Hf1 O5 Sn1 Zr1 (P21/c, monoclinic) by r²SCAN+rVV10 → density 7.48 g/cm³